DFT results

DFT (r2SCAN) run on Sc5SiSe3S in Cm finished: average nearest-neighbor distance around Se (CN = 6) = 2.749 Å, average nearest-neighbor distance around S (CN = 6) = 2.676 Å
r2SCAN+SOC run on BaMg4Ge2Si in P4/mmm, neutral germanium self-interstitial (Ge_{i}), 32-atom supercell finished: DOS within ~0.4 eV of EF = 0.202 states/eV per atom
SevenNet-l3i5 (machine-learned potential) run on V2CoPd in P4/mmm, (1 1 0) facet, slab thickness = 3.7 Å finished: surface energy = 2.14 J/m2
hybrid DFT (HSE06) run on orthorhombic La2CoO4, neutral vacant oxygen site (Va_{O}) (6-fold site), 28-atom supercell finished: DOS within ~0.4 eV of EF = 0.000 states/eV per atom, total magnetic moment per cell = 10 μB, largest atomic spin magnetic moment = 2.617 μB
optB88-vdW run on Mg2Al2S2Se3 in P-3m1, sheet, 2 layers finished: electron affinity = 3.45 eV
DFT-PBEsol run on Rh7In in Fm-3m, neutral Rh vacancy (next to 12 Rh), 32-atom cell finished: DOS within ~0.4 eV of EF = 1.110 states/eV per atom
DFT-PBEsol run on AlBP2 in Pmn21, (100) surface, 8.6 Å film finished: surface energy = 0.69 J/m2
hybrid DFT (HSE06) run on Ga5As4Sb in I-4, (100) surface, 9.1 Å film finished: theoretical band gap = 1.40 eV
hybrid DFT (HSE06) run on TaNb6Mo2 in C2/m, (1 0 0) facet, slab thickness = 19.5 Å finished: WF = 3.74 eV
hybrid DFT (HSE06) run on MgZn2Se2Te in P3m1, neutral vacant tellurium site (Va_{Te}) (next to 4 Zn), 48-atom supercell finished: avg. 1NN radial relaxation around the defect (+ outward, − inward) = -0.117 Å, maximum host-atom displacement = 1.269 Å
r2SCAN+D3(BJ)-ATM run on La6Ga2NO in Fm-3m finished: DOS within ~0.4 eV of EF = 0.535 states/eV per atom
hybrid DFT (HSE06) run on BeHg2Te3 in Cmc21, (100) surface, 13.1 Å film finished: electron affinity = 3.62 eV
r2SCAN+rVV10 run on RbAgO2 in Cmcm, (1 0 0) facet, slab thickness = 9.3 Å finished: surface energy = 0.29 J/m2
MACE-MPA-0 (machine-learned potential) run on alpha-germanium telluride, germanium-site zinc (Zn_{Ge}), 1/16 substitution finished: substitution energy E_sub = -0.22 eV
hybrid DFT (HSE06) run on RbIrTe2 in R-3m, (11-20) facet, slab thickness = 8.2 Å finished: theoretical band gap = 0.84 eV
r2SCAN+SOC run on V3Mo3Sn2 in R32, neutral vacant molybdenum site (Va_{Mo}), relative to the pure elements, supercell of 32 atoms (remark: doubtful: it includes the strain energy of another functional's geometry) finished: defect formation energy = 2.59 eV
DFT-PBEsol run on PdPb4 in Ccce finished: DOS within ~0.4 eV of EF = 0.449 states/eV per atom
DD-RSH-CAM run on ilmenite lithium niobate, niobium-site scandium (Sc_{Nb}), 1/8 substitution finished: theoretical widest DOS gap near the Fermi level EF = 3.429 eV, theoretical E_gap (HOMO-LUMO) = 0.000 eV, total magnetic moment per cell = 2 μB, largest atomic spin magnetic moment = 0.621 μB [measured: undoped LiNbO3 (R3c): band gap = 4.0 eV (approximate value)]
optB86b-vdW run on Fr2GeP2 in Ibam, germanium-site niobium (Nb_{Ge}), 25% Nb doping finished: total magnetic moment per cell = 0.960 μB, largest atomic spin magnetic moment = 0.476 μB
PET-OMAD-S+D3(BJ) (machine-learned potential) run on AgAl4InSe8 in P-42m finished: atomic volume = 23.5 A^3/atom
hybrid DFT (HSE06) run on La2YLuO4Te2 in Amm2 finished: Debye temperature from elastic constants = 249.2 K
DFT (r2SCAN) run on Ac2S2Te in P-3m1, (11-20) surface, 9.7 Å film finished: electron affinity = 2.25 eV
PET-MAD-S 1.6 (machine-learned potential) run on Sc4SbTe3 in I4/mmm, neutral scandium self-interstitial (Sc_{i}), relative to the pure elements, supercell of 32 atoms finished: defect formation energy = 3.09 eV
DFT-PBEsol run on UCu2Si2 in P4/nmm, neutral Si vacancy (5-fold site), 30-atom cell, from the pure elements finished: defect formation energy = 2.29 eV